First-principles data

Q: What does DD-r²SCAN give for C_O in alpha-quartz O2Si (ground-state structure at each charge state q) (remark: not checked against measurements)?
A: The relaxation volume (charge state -1, electron reservoir at the VBM) is 10.4 Å3 and the relaxation volume of the defect with charge -1, electron chemical potential at the CBM is -10.3 Å3.

Q: What does r²SCAN+rVV10//rev-vdW-DF2 give for the reaction CHCHO* → HCO* + CH* on Ru(10-11) (remark: not checked against measurements)?
A: The reaction energy for separately adsorbed reactants and products is -0.97 eV.

Q: What does ωB97M-V/SMD//B3LYP-D4 with no outer waters give for the aqueous conversion of [TaO(C3H2O4)(OH)2(H2O)]⁻ (distorted octahedral, singlet, ligand bound by 2 carboxyl O) to [Ta(C3H2O4)(OH)4]⁻ (octahedral, singlet, ligand bound by 2 carboxyl O) (balanced by liquid water; ligand, in any protonation state: malonate) (remark: not checked against measurements)?
A: The standard-state Gibbs free energy change (25 °C) is -4.6 kJ/mol.

Q: What does rev-vdW-DF2 give for CHNH2* → CNH2* + H* on Rh(111)?
A: The r(C···H) of the scissile bond in the transition structure is 1.30 Å, the magnitude of the imaginary vibrational wavenumber at the saddle point, slab kept rigid is 87 cm^-1, the Q_ads^TS (Bader, net) is -0.06 e and the ΔZPE‡ (forward) is -0.14 eV.